Computed values

## Rh3Pb2S2 [R-3m], +1.6% biaxial strain in the (0001) plane
rVV10+SOC results
theoretical band gap: 0.00 eV

## ScTa5 [P-62m], at 1 GPa
LDA results
remark: doubtful: it includes the strain energy of another functional's geometry
enthalpy relative to the Cm structure: 72.18 meV/atom

## Au [Fm-3m], -0.75% biaxial strain in the (111) plane
PBEsol results
extinction coefficient at 193 nm: 1.385

## GeC [P3m1], external pressure of 4 GPa
LAK results
theoretical band gap: 2.69 eV

## TaNbC2 [P2/m], P2/m order
LDA results
density of states within about 0.4 eV of the Fermi level: 0.342 states/eV per atom

## NaHCl₂ [Pnnm], ε_[010] = +3%, uniaxial
HSE06 results
theoretical band gap: 6.83 eV

## CaTiPt₆ [P4/mmm]
LDA results
remark: doubtful: it includes the strain energy of another functional's geometry
formation energy: -0.78 eV/atom

## GeO₂ [Pa3̄]
HSE06 results
theoretical smallest direct gap: 3.213 eV
lab value: GeO2 (rutile, P42/mnm): band gap 4.68 eV

## NaGaTe₂ [R3̄m], in the NaScTe₂ lattice
r2SCAN results
remark: doubtful
density of states within about 0.2 eV of the Fermi level: 0.245 states/eV per atom

## Ti4NiRh [P4/mmm]
WC results
remark: doubtful: the average over energy may be far from the value at the Fermi level itself, and can even change the other way
density of states within about 0.2 eV of the Fermi level: 0.707 states/eV per atom

## Ga2P2SnO8 [P-3]
r²SCAN+rVV10 results
density: 3.934 g/cm³
mean distance to the nearest neighbour: 1.695 Å
lattice constant a: 4.953 Å
lattice constant c: 8.903 Å
mean distance from the Ga site to its 10 nearest neighbours: 2.936 Å

## Ga₇As₄Sb₃ [R3]
r2SCAN results
hole mass (harmonic mean over directions): 0.086 m_e
shear modulus (Hill average): 41.20 GPa
Young's modulus (Hill average): 101.5 GPa
elastic constant C11: 124.3 GPa
elastic constant C12: 35.84 GPa

## Y6As2SbBi3 [C2/m], at 3 GPa
r2SCAN results
longest distance from Sb to its first shell of neighbours: 3.049 Å
change in volume: -4.154 %

## PtRu₅Al₆ [Cmmm]
PBEsol+DMFT results
largest lasting moment of a d shell in the paramagnet: 0.114 μB
largest instantaneous moment of a d shell: 1.389 μB
mass enhancement of the quasiparticles: 1.165

## FeNi₄Zn₃ [P4/mmm]
BEEF-vdW results
volume: 12.1 Å³/atom

## CoTi₂Se₄ [C2/m]
HSE06 results
density of states within about 0.2 eV of the Fermi level: 0.232 states/eV per atom
spin polarisation near the Fermi level: -48.71 %
largest spin moment on one atom: 1.983 μB

## C₁₄H₁₀Br₂ [P2₁/c], external pressure of 1.5 GPa
HSE06+D3 results
theoretical smallest direct gap: 4.505 eV
hole mass (harmonic mean over directions): 4.421 m_e

## Y₅ScAl₂O₂ [Amm2]
LDA results
remark: doubtful: it includes the strain energy of another functional's geometry
formation energy: -1.53 eV/atom

## Cs₂K₂HfS₄ [C222]
PET-MAD-S 1.6 (machine-learned potential) results
volume: 44.5 Å³/atom

## C₂H₆N₄Se₂ [P2₁/c], external pressure of 4.5 GPa
r²SCAN+D3(BJ) results
remark: without LO-TO splitting
highest zone-center phonon: 3383 cm-1

## In4BAs4Sb [R3m]
PET-MAD-S 1.6 (machine-learned potential) results
formation energy: -0.05 eV/atom

## Cr₃Al₄ [I4/mmm]
PBEsol results
formation energy: -0.09 eV/atom

## C₂₀H₁₇ClN₂O₄ [P1], external pressure of 2 GPa
rVV10 results
remark: doubtful
electron effective mass: 5.01 m_e

## V₃PtB₄ [Pmmm], under biaxial strain of +3% in the (001) plane
PBEsol+DMFT results
largest lasting moment of a d shell in the paramagnet: 0.326 μB
largest instantaneous moment of a d shell: 1.844 μB
mass enhancement of the quasiparticles: 1.286